First-principles data

AFQMC run on Ga2Te3 (Imm2) finished: atomization energy per atom = 2.984 eV/atom; vs expt.: Ga2Te3 (F-43m): cohesive energy = 3.04 eV per atom (heats of formation)
PBEsol0 run on CdAlSbSe (R3m), -1.2% (0001) biaxial strain finished: calculated band gap = 1.70 eV